DFT results

Ir2V (Cmcm) by HSE06 → calculated bandgap energy 0.0 eV
Cl2HNa (Pnnm), [010] axis strained uniaxially by +4.5% by DD-PBE0 → calculated bandgap energy 8.8 eV
Ba2PdRhSn4 (Amm2) by MN15-L → calculated bandgap energy 0.0 eV
Ti2TaMo5 (P42/mmc) by PBEsol → calculated bandgap energy 0.0 eV
SeTeZn2 (P3m1) by r2SCAN → calculated bandgap energy 1.0 eV [measured: ZnSe0.5Te0.5 (alloy, F-43m): band gap = 2.12 eV]
silicon diselenide (P-3m1), [11-20] axis strained uniaxially by -3% by rev-vdW-DF2 → calculated bandgap energy 0.0 eV [measured: unstrained SiSe2 (phase not stated): band gap = 2.4 eV]
O8Se3Te (Pm), +2% uniaxial deformation along [010], cell otherwise fixed by HSE06+D3(BJ) → calculated bandgap energy 4.7 eV
Al5Ni4Ta (P4/mmm), (001) biaxial strain, ε = +1.5% by LDA → calculated bandgap energy 0.0 eV